Computed values

Calculations on AgCu4In4Ni3 (P3m1) with PET-OMat-S (machine-learned potential) yield an elastic constant C11 of 165.8 GPa, an elastic constant C12 of 100.8 GPa, an elastic constant C13 of 70.06 GPa, an elastic constant C33 of 128.9 GPa and an elastic constant C44 of 9.61 GPa.
With EAM (force field), we obtain for Mo2Ta3W3 (Cmm2) (remark: without LO-TO splitting) a highest zone-center phonon of 240 cm⁻¹.
Calculations on Al3Zn3Zr2 (Pmmm) with r²SCAN yield a longest distance from Zn to its first shell of neighbours of 2.876 Å.
With PET-OMat-S (machine-learned potential), we obtain for ScNiBi2 (P4/nmm) (at 1 GPa) a volume of 22.2 Å³ per atom.
With HSE06+BSE, we obtain for C2H6Hg (P2_1/c) (under +1.12% shear between [001] and [010]) a binding energy of the lowest direct exciton of 1.327 eV, an energy of the lowest bright exciton of 4.543 eV and a refractive index at 589 nm with excitons of 1.898.
Calculations on Cd5BeS3Te3 (Cm) (-3.6% biaxial strain in the (001) plane) with LAK yield an electron effective mass of 0.17 electron masses.
With HSE, we obtain for Ga3In3P2Sb4 (Cm) ((001) in-plane biaxial strain of +3%) a calculated smallest direct gap of 0.272 eV.
With r²SCAN, we obtain for Cu2Se3Si (Cc) ((010) in-plane biaxial strain of +2.25%) a longest distance from Si to its first shell of neighbours of 2.449 Å and a strain normal to the (010) plane of -1.556 %.
Calculations on Al2Cu4NbTi (P4/mmm) ((001) in-plane biaxial strain of +2%) with WC yield a density of states within about 0.4 eV of the Fermi level of 0.611 states/eV per atom, a spin polarisation near the Fermi level of 2.69 % and a largest spin moment on one atom of 0.532 μB.
With GGA-PBEsol, we obtain for Ni5Rh4Ru2 (P-1) (remark: without LO-TO splitting) a highest zone-center phonon of 267 cm⁻¹.
Calculations on AuPdTi (I4mm) (under uniaxial strain of -2% in the [110] direction) with r²SCAN yield a mean transverse strain of 0.550 %.
Calculations on ordered ZnSe0.2Te0.8 (I-4m2) with vdW-DF2 yield an electron effective mass of 0.05 electron masses.
Calculations on Pu2C3-type yttrium sesquicarbide with PET-OMat-S (machine-learned potential) yield a volume of 14.0 Å³ per atom.
Calculations on Al2IrRh3W2 (Cmmm) with AM05 (remark: doubtful: it includes the strain energy of another functional's geometry) yield an energy relative to the I4mm order of 0.074 meV/atom.
With HSE06@PBE, we obtain for ordered WTe1.75Se0.25 (Cm) a calculated band gap of 1.19 eV.
Calculations on C4H5NO4Te (P-1) with rVV10 yield a lowest optical phonon at the zone centre (negative if imaginary) of 59.16 cm⁻¹.
Calculations on InIr2Mo (P4/mmm) with GGA-PBEsol yield an elastic Debye temperature of 356.5 K.
Calculations on MnFeGe (Pmmn) (+0.8% biaxial strain in the (001) plane) with MACE-MPA-0 (machine-learned potential) yield a volume of 13.5 Å³ per atom.
Calculations on HfVSn2S8 (P3m1) (no spin) with OFR2 (remark: doubtful: it includes the strain energy of another functional's geometry) yield an energy relative to the ferromagnetic start of 252.6 meV per V atom.
With GGA-PBEsol, we obtain for Au4HfMg3 (P4/mmm) a volume of 17.7 Å³ per atom.
Calculations on WAs (I41md) with LDA+SOC yield a density of states within about 0.2 eV of the Fermi level of 0.623 states/eV per atom and a mean Fermi velocity of 4.009 10⁵ m/s.
Calculations on AgAuC4P4 (P2/c) with GGA-PBEsol yield a lattice constant a of 6.166 Å, a lattice constant b of 5.117 Å, a lattice constant c of 14.81 Å, a density of 3.457 g/cm³, a mean distance to the nearest neighbour of 1.712 Å and a β of the conventional cell of 101.4 °.
With TM, we obtain for Bi2O3 (bismuth oxide) (P6_3mc) a hole mass (harmonic mean over directions) of 2.031 m_e.
Calculations on double perovskite Ba2MoNiO6 with sX-LDA yield a calculated band gap of 3.44 eV.
With HSE, we obtain for KOS2V2 (P4/mmm) ((001) in-plane biaxial strain of -0.8%) a magnetic moment of 0.00 μB per atom.
With HSE, we obtain for Ge5SiSn6 (P3m1) ((0001) in-plane biaxial strain of -2.4%) a density of states within about 0.4 eV of the Fermi level of 0.140 states/eV per atom.
Calculations on Ga2CrTeO8 (Cmmm) with r²SCAN yield a volume of 10.2 Å³ per atom.
Calculations on ClCoIO2Sr2 (I4mm) with r²SCAN yield a density of states within about 0.2 eV of the Fermi level of 0.085 states/eV per atom, a spin polarisation near the Fermi level of -30.72 % and a largest spin moment on one atom of 2.503 μB.
With vdW-DF-cx, we obtain for OsGaO4 (P21/c) a density of states within about 0.4 eV of the Fermi level of 0.550 states/eV per atom.
Calculations on AlLu2O6Sc (C2/m) (under uniaxial strain of +1.5% in the [010] direction) with GGA-PBEsol yield a hole mass (harmonic mean over directions) of 1.257 m_e, an energy relative to the unstrained cell of 1.952 meV/atom and a uniaxial stress, positive in tension of 3.763 GPa.
Calculations on PtNi2Cu3 (Amm2) with TM (remark: doubtful: it includes the strain energy of another functional's geometry) yield a formation energy of -0.02 eV per atom.
With r²SCAN+D3(BJ)-ATM, we obtain for CdHfN2 (P3m1) a lowest optical phonon at the zone centre (negative if imaginary) of 64.49 cm⁻¹, a mean electronic relative permittivity of 8.153 and a long-wavelength refractive index (mean over directions) of 2.855.